Simulation summary

formula; symmetry; theory; result
MnNiP2O7; C2, monoclinic; r2SCAN+U; Weiss temperature -7.2 K
CuC10N2H6I4Br2; P-1, triclinic; r2SCAN+rVV10; "shear modulus 5.6 GPa; modulus of elasticity 14.6 GPa; transverse contraction ratio 0.30; crystallographic density Dx 3.36 g/cm³; bulk modulus 11.1 GPa; A^U 4.4"
ludwigite-type MgFe2O5B; -; r2SCAN+U; "m*_DOS (electrons) 20 m0; Nc at 300 K 2.3e+21 cm⁻³; energy separation to the next conduction band of the same spin 0.00 eV; effective mass (holes) 26 m0; hole density-of-states effective mass 15 m0; valence band effective density of states Nv at 300 K 1.5e+21 cm⁻³"
Al2Rh3V; P4/mmm, tetragonal; r2SCAN; "V 3d PDOS per atom integrated over occupied states 3.7; EF-referenced center of mass of the occupied V 3d partial DOS -2.11 eV; Rh 4d PDOS per atom integrated over occupied states 8.4; EF-referenced center of mass of the occupied Rh 4d partial DOS -3.29 eV; Al 3p PDOS per atom integrated over occupied states 2.1; EF-referenced center of mass of the occupied Al 3p partial DOS -4.49 eV"
In2Pd2La; P2_1/m, monoclinic; r2SCAN; "reflectance at 450 nm 38 %; reflectance at 550 nm 56 %; reflectance at 633 nm 60 %; reflectance at 650 nm 60 %"
La6Sb3AsSe2; C2/m, monoclinic; r2SCAN+rVV10; density of states at the Fermi level 0.35 per eV per atom
ZrTlNaF6; P-31c, trigonal; HSE06; "calculated lowest direct bandgap 6.75 eV; calculated E_gap with SO coupling 6.47 eV; calculated direct band gap with SOC 6.47 eV"
Li5FeF8; Cmmm; r2SCAN+U shifted to the HSE06 gap; "threshold energy for direct absorption of 1 per micrometer 6.15 eV; calculated onset energy in excess of the band gap Eg 1.00 eV; threshold energy for direct absorption of 10 per micrometer 6.22 eV; direct optical absorption coefficient α at λ = 589 nm 0.00 per μm; limiting efficiency of a 0.5-micrometre-thick solar cell based on the direct absorption spectrum 0.0 %"
TiTaCAs; P63mc; r2SCAN; calculated band-gap energy 0.00 eV
olivine-type sodium lutetium germanate; -; r2SCAN; "energy above the ground-state hull 0.0 meV per atom; E_coh per atom 5.62 eV per atom; crystallographic density Dx 5.96 g/cm³"
IrSrGe; P-6m2, hexagonal; r2SCAN; volume 23.7 Å³ per atom
Al3La2Ge; R-3m, rhombohedral; r2SCAN; "interband contribution to ε2 at 3 eV 18; interband contribution to ε2 at 5 eV 7.6"